According to PBE0-D3(BJ)/SMD//B3LYP-D4 with 12 explicit outer waters, the aqueous ligand substitution [Ta(C3H2O4)(OH)3(H2O)] + C3H4O4 → [Ta(C3H2O4)(C3H3O4)(OH)2(H2O)] + H2O (ligand, in any protonation state: malonate) (remark: not checked against measurements, and ωB97M-V/SMD's mean absolute error on binding constants is 1.8 log units) has a log10 of the equilibrium constant at 25 °C of -1.1.

According to RPBE//r2SCAN+rVV10, the reaction Ru(tmm)(CO)3 → C7H5O3Ru* + H* (by C-H scission; Ru(tmm)(CO)3 = tricarbonyl(trimethylenemethane)ruthenium) on clean Ru(0001) (1.01 nm² cell) (remark: r2SCAN+rVV10 missed its lab check on barriers; the adsorbed molecule has a nearly broken bond) has an activation barrier (from the adsorbed state) of 0.47 eV.

According to r2SCAN ΔSCF on r2SCAN+rVV10 geometries, a C atom (in C2H5; bonded to 2 H and C, and to Si of the surface) of reacted AlEt3 (split into C4H10AlCl (with Cl from the slab, with no bond to the surface) and C2H5 (on Si)) on Si(100)-(2×1), with one Cl on each dimer atom (coverage 0.85 per nm²) (remark: not checked against measurements; other products may be lower) has a core-level C 1s binding-energy shift (relative to C bonded to 2 H, C and Al in gaseous AlEt3) of -0.40 eV, an initial-state part of the C 1s shift (relative to C bonded to 2 H, C and Al in gaseous AlEt3) of 1.49 eV and a final-state (screening) part of the C 1s shift (relative to C bonded to 2 H, C and Al in gaseous AlEt3) of -1.89 eV.

According to B3LYP-D4/C-PCM, Si-F bond breaking in Si(OH)3-F (etchant: H3PO4, solvent: water) (3 further explicit waters, etchant at 1 mol/L, associative path) (remark: this method missed its lab check) has a Gibbs energy rise at 25 °C (between the two points that set ωB97M-V's barrier) of 56.5 kJ/mol.

According to detailed balance with unit sticking on r2SCAN+rVV10//rev-vdW-DF2, CH3NCH2 adsorbed on the Si-terminated TiSi(210) surface (b < c < a) (remark: the same calculation in rev-vdW-DF2 missed its lab check on binding energies) has a log10 of the desorption rate constant in s⁻¹ (200 °C) of -0.3, a log10 of the desorption rate constant in s⁻¹ (300 °C) of 2.9 and a log10 of the desorption rate constant in s⁻¹ (400 °C) of 5.1.

According to ωB97M-V//PBE0-D3(BJ), the gas-phase reaction In(nacnac) → In + nacnac (nacnac: N,N'-dimethyl-2,4-pentanediiminato) (remark: not checked against measurements; spin-orbit coupling is treated only roughly) has a bond dissociation enthalpy at 298 K of 324.2 kJ/mol, a Gibbs energy of reaction at 298 K and 1 bar of 277 kJ/mol, a Gibbs energy of reaction at 500 K and 1 bar of 245 kJ/mol and a Gibbs energy of reaction at 700 K and 1 bar of 214 kJ/mol.

According to PBEsol, the open step along [11-2] on the (111) surface of cubic Al in #225 (unreconstructed, one layer high, from the vicinal (243) surface with terraces 8.5 Å wide, for the Al atom with 10 neighbours within 3.41 Å) has an outward displacement from the bulk site (normal to the vicinal surface) of 0.16 Å and a mean change in its bond lengths from the bulk of 0.9 %.

According to binary-encounter-Bethe (BEB) theory on Hartree-Fock orbitals with an ωB97M-V threshold, gaseous ZnCl(Me-amd) (name: chloro(N,N'-dimethylacetamidinato)zinc) (remark: not checked against measurements) has an electron-impact ionization rate coefficient (Maxwellian electrons, kT = 2 eV) of 5.5e-16 m³/s, an electron-impact ionization rate coefficient (Maxwellian electrons, kT = 3 eV) of 3.9e-15 m³/s, an electron-impact ionization rate coefficient (Maxwellian electrons, kT = 5 eV) of 2.4e-14 m³/s and an electron-impact ionization rate coefficient (Maxwellian electrons, kT = 10 eV) of 1.3e-13 m³/s.

At the LDA level, antipolar orthorhombic (Pbca) Hf0.5Zr0.5O2 with Si on 9.38% of the cation sites (stress-free, one quasi-random Zr15Hf14Si3O64 cell) (remark: not checked against measurements) shows a shortest edge of the pseudocubic cell of 4.942 Å, a middle edge of the pseudocubic cell of 5.020 Å and a longest edge of the pseudocubic cell of 5.138 Å.

At the LC-ωPBE-D3(BJ)/SMD//B3LYP-D4 level, the aqueous reaction in which H2O2 oxidizes GeF3-H at its Ge–H bond (3 further explicit waters, etchant at 1 mol/L, multistep oxidation) (remark: this method missed its lab check; ωB97M-V's barriers for Ge and SiGe are far above those from measured etch rates) shows a Gibbs energy barrier at 25 °C (largest rise from the reactants or any minimum reached first) of 135.6 kJ/mol and a log10 of the Eyring rate per bond in s⁻¹ (25 °C, 1 mol/L of etchant) of -11.0.

At the PBEsol level, polar orthorhombic (Pca21) Hf0.5Zr0.5O2 with Ga on 6.25% of the cation sites and compensating vacancies on 1.56% of the O sites ((001) film at -1% biaxial strain, one quasi-random Hf15Zr15Ga2O63 cell, uniform polarization reversal with the polar and spacer layers swapping roles) (remark: the same calculation in r2SCAN+rVV10 missed its lab check; real films switch at far lower fields) shows an intrinsic coercive field from the path's steepest slope (forward) of 8.2 MV/cm and an intrinsic coercive field from the path's steepest slope (backward) of 6.2 MV/cm.

According to transition-state theory on HSE06-D3(BJ)//r2SCAN+rVV10 (no better than guessing on published processes), the initial uptake of Ge2H6 with no inhibitor on Si(100)-(2×1), with one Cl on each dimer atom versus amorphous SiO2 with 4.1 OH per nm² (precursor at 10 Pa) (remark: r2SCAN+rVV10 missed its lab check on sticking probabilities; first steps on ideal surfaces, not a film's selectivity; one patch of a glass that a learned potential made; the limits are for a further step that takes 1 s or no time; the slab has a lower form; this approach missed its lab check on selectivity; uptake on Cl-terminated Si may be too low) has a lower limit of log10 of the uptake rate on Cl-terminated Si over that on SiO2 (400 °C) of -7.1, a lower limit of log10 of the uptake rate on Cl-terminated Si over that on SiO2 (500 °C) of -7.9, a lower limit of log10 of the uptake rate on Cl-terminated Si over that on SiO2 (600 °C) of -8.6, a upper limit of log10 of the uptake rate on Cl-terminated Si over that on SiO2 (400 °C) of -0.1, a upper limit of log10 of the uptake rate on Cl-terminated Si over that on SiO2 (500 °C) of 0.0 and a upper limit of log10 of the uptake rate on Cl-terminated Si over that on SiO2 (600 °C) of 0.0.

At the ωB97X-D3(BJ) level, gaseous ZrCl4(AsH3)⁻ (doublet, anion of: (arsine)tetrachlorozirconium) shows a shortest Zr-Cl distance (center to ligand) of 2.448 Å, a longest Zr-Cl distance (center to ligand) of 2.459 Å, a Zr-As distance of 2.792 Å, a smallest As-Zr-Cl angle of 79 degrees, a largest As-Zr-Cl angle of 172 degrees and a smallest Cl-Zr-Cl angle of 97 degrees.

At the ωB97M-V//r2SCAN+rVV10 level, an inhibitor layer of benzoic acid (bound by PhCOOH + OH* → C7H5O2* + H2O) on OH-terminated amorphous SiO2 (4.1 OH nm⁻²) (1.45 nm² cell) (remark: r2SCAN+rVV10 missed its lab check on layers' densities and losses; one patch of a glass that a learned potential made; the slab has a lower form) shows a saturation coverage (until sites run out or further molecules gain over 0.7 eV less than the first) of 3.4 molecules per nm².

At the ωB97M-V//ωB97X-D3(BJ) level, the gas-phase dissociation MoCl3(PMe3) → MoCl3 + PMe3 (remark: not checked against measurements; a ground state's spin is unsure) shows a bond dissociation energy at 0 K of 1.44 eV.

At the rev-vdW-DF2//PBE0-D3(BJ) level, the gas-phase reaction Ru2Cl4(CO)6 → Ru2Cl4(CO)5 + CO (remark: the same calculation in ωB97M-V missed its lab check) shows a reaction enthalpy at 298 K of 62.8 kJ/mol.

At the PBEsol level, a boron-vacancy complex in diamond (C) (in the lowest form on its migration path) (remark: the same calculation in r2SCAN missed its lab check) shows a relaxation volume (charge -1, Fermi level at the valence band top) of 0.9 Å³ and a relaxation volume (charge -1, Fermi level at the conduction band bottom) of 0.1 Å³.

According to LAK + Boltzmann transport with a constant mean free path, hexagonal LaMgCu2 in #194 (r2SCAN structure) (remark: the same calculation in r2SCAN missed its lab check; so anisotropic that a polycrystal's value can lie far from the mean) has an ordinary weak-field Hall coefficient at 295 K (negative if electron-like) (field along a) of 2.18 ×10⁻¹⁰ m³/C, an ordinary weak-field Hall coefficient at 295 K (negative if electron-like) (field along c) of 0.015 ×10⁻¹⁰ m³/C and an ordinary weak-field Hall coefficient at 295 K (negative if electron-like) (averaged over directions) of 1.46 ×10⁻¹⁰ m³/C.

According to r²SCAN, a Ga atom (bonded to 5 O; 3.25 Å from the defect) at interstitial H (charge -1; as H on metal; nearest metals Zn at 1.6 Å, Zn at 2.0 Å, Zn at 2.6 Å, Ga at 3.1 Å and Ga at 3.2 Å) in low-density a-InGaZnO4 model with ρ = 5.53 g·cm⁻³ (remark: not checked against measurements; a learned potential made the glass; usually not the lowest form at this charge; without the cell's charged background, about 0.2 eV higher per unit of positive charge; with the core hole its sign may differ) has an initial-state Ga 1s binding-energy shift (relative to its element's mean in the defect-free film) of -0.62 eV and an initial-state Ga 1s binding-energy shift (relative to the same atom without the defect) of 0.02 eV.

According to PBEsol, Mn at the Σ13 symmetric tilt grain boundary of fcc Cu with boundary plane (431) and tilt axis [-111] (one solute atom per 0.98 nm²) (remark: only its sign in r2SCAN was checked against measurements) has a Rice-Wang change in the work of separation per solute atom (negative if embrittling) (solute at its most stable site on either fracture surface) of 0.36 eV.

At the PBEsol level, Sn6/Ti(0001) (unreacted with the surface) (remark: the same calculation in r2SCAN+rVV10 missed its lab check; the program warned about an electronic state; the slab's magnetism may be an artefact) shows an energy of the heaped or upright form less the flat-lying form of 0.71 eV.

According to ωB97X-D3(BJ), gaseous HfF4(AsH3) (name: (arsine)tetrafluorohafnium) has a Hirshfeld charge on the Hf atom of 0.87 e, a Hirshfeld charge on each F atom of -0.28 e and a Hirshfeld charge on the arsine ligand of 0.25 e.

According to PBEsol on rescaled r2SCAN geometries, a free-standing 0.61 nm thick (111) film of cubic CoSi2 in #225 (6 atomic layers, both faces Si-terminated and cut 0.77 Å above the next Co layer, with 8.2 H atoms/nm² adsorbed in an ordered layer on the top face) (remark: this method missed its lab check on elements' work functions) has a work function (mean of the top and bottom faces) of 4.69 eV.

According to DD-RSH-CAM, a nitrogen interstitial defect in normal spinel MgAl2O4 (remark: a lower state may be missing; this method missed its lab check on levels) has an emission width at 300 K (electron capture at charge +1) of 1.20 eV.

At the r2SCAN on r2SCAN+rVV10 geometries level, the GaN(0001) surface with three F atoms per four surface Ga atoms (remark: the slab has an unscreened polarization field) shows an electronic dielectric constant (in the middle of a thin slab, along its normal) of 5.4.

At the r2SCAN+rVV10 level, initially bare bixbyite In2O3(111), after replacing 3.4 O per nm² by S (1.78 nm² cell) shows a shift of the vacuum level from the unmodified surface (against the potential deep in the slab) of 0.63 eV.

According to r²SCAN, an O atom (bonded to 2 In and 2 Zn; 3.97 Å from the defect) at an O vacancy holding one H (charge +1; as H on metal; the missing O was bonded to 3 In and 1 Zn; nearest metals In at 2.0 Å, In at 2.3 Å, In at 2.5 Å, Zn at 2.6 Å and Zn at 2.6 Å) in amorphous InZnO_x (In/Zn = 1/1) (remark: not checked against measurements; a learned potential made the glass; without the cell's charged background, about 0.2 eV higher per unit of positive charge; with the core hole its sign may differ) has an initial-state O 1s binding-energy shift (relative to its element's mean in the defect-free film) of -0.47 eV and an initial-state O 1s binding-energy shift (relative to the same atom without the defect) of -0.01 eV.

At the scalar-relativistic ωB97M-V level, the isolated neutral Na–Ar diatomic system (lowest electronic state found, relative to the separate atoms) (remark: not checked against measurements) shows an interaction energy (0.4 Å apart) of 963.8 eV, an interaction energy (0.45 Å apart) of 731.8 eV, an interaction energy (0.5 Å apart) of 545.0 eV, an interaction energy (0.6 Å apart) of 307.2 eV, an interaction energy (0.7 Å apart) of 184.4 eV and an interaction energy (0.8 Å apart) of 118.1 eV.

According to CCSD(T)//ωB97X-D3(BJ), gaseous MoO2(NMe2) (name: (dimethylamido)dioxomolybdenum) (remark: not checked against measurements) has a vertical ionization energy of 8.18 eV, an adiabatic ionization energy of 7.89 eV, a vertical electron affinity of 1.37 eV, an adiabatic electron affinity of 1.58 eV and an anion vertical detachment energy of 1.55 eV.

At the r2SCAN+rVV10 level, Sn/1T-HfS2 monolayer with one upper-face S monovacancy (one Sn atom, no substrate) (where it lands from above, in a periodic sheet of 47 atoms) (remark: the spin state depends on the k-mesh) shows a highest filled level relative to the vacuum (on the atom's side) of -4.96 eV and a lowest empty level relative to the vacuum (on the atom's side) of -4.86 eV.

According to rev-vdW-DF2, CH2C on W(110) has a net Bader charge on the adsorbate of -1.18 e, a work function change on adsorption (one adsorbate per 1.14 nm²) of -0.18 eV and a highest harmonic wavenumber of the adsorbate of 2972 cm-1.

At the rev-vdW-DF2 level, the surface reaction MoO2(NH3)Cl2(ads) → MoO2(HCl)(NH2)Cl(ads) on Mo/N-terminated β-Mo2N(001) (remark: this method puts whole depositions too far uphill) shows a reaction energy (each species adsorbed separately) of 1.26 eV.